With PBEsol, we obtain for tetragonal Ni2Au3Al3 (P4mm, tetragonal) an a-axis lattice constant of 3.250 Å, a c-axis lattice parameter of 10.90 Å, a D_calc of 11.38 g/cm^3, a mean NN distance of 2.559 Å and a minimum atomic pair distance r_min of 2.456 Å.

Calculations on Hf replacing Zr (site 3 of 3) in monoclinic Zr5Al2C3 (C2/m, monoclinic) (1 in 15) with r2SCAN yield a density of states N(E) averaged over approximately EF ± 0.4 eV of 0.300 states/eV per atom.